Computed values

Compound	Symmetry	Case	Functional	Remark	Result
VWMoSi<sub>6</sub>	Fmm2, no. 42	(100) surface plane, 4.5 Å thick layer	DFT (PBE)	-	electron work function 4.5 eV
MgCu<sub>5</sub>S<sub>6</sub>	Cm, no. 8	substitutional aluminum impurity at the copper site (Al<sub>Cu</sub>) (site 1 of 5), doped with 6.67% aluminum	DFT (r2SCAN)	-	DOS near E<sub>F</sub> (about ±0.4 eV) 0.700 states/eV per atom
InAl<sub>2</sub>As<sub>3</sub>	P3m1, no. 156	substitutional silicon impurity at the aluminum site (Si<sub>Al</sub>) (site 2 of 2), site fraction 1/8	DFT (PBEsol)	-	lattice constant a 4.122 Å; cell parameter along the c axis 10.01 Å; average nearest-neighbor distance at the 4-coordinate dopant site 2.444 Å; atomic volume change ΔΩ/Ω<sub>0</sub> -0.217 %
CdZn<sub>2</sub>SeTe<sub>2</sub>	P3m1, no. 156	-	DFT (PBEsol)	-	bulk modulus 50 GPa
ordered ZrGe<sub>0.5</sub>Si<sub>0.5</sub>O<sub>4</sub>	I-4, no. 82	-	DFT (PBEsol)	-	formation enthalpy -2.9 eV per atom
ordered La<sub>5</sub>Sn<sub>3</sub>I<sub>0.5</sub>Cl<sub>0.5</sub>	P-31m, no. 162	-	MACE-MPA-0 (machine-learned potential)	-	bulk modulus 45 GPa
MoSi4C5	P3m1	neutral Mo vacancy, 40-atom cell	DFT (r2SCAN)	doubtful: the average over energy may be far from the value at the Fermi level itself, and can even change the other way	DOS near E<sub>F</sub> (about ±0.4 eV) 0.161 states/eV per atom
CdMgSSe	R3m	neutral H interstitial, 28-atom cell	mBJ	-	theoretical largest E<sub>g</sub> near the Fermi energy 2.927 eV; theoretical energy separation between the highest filled and lowest empty states 0.000 eV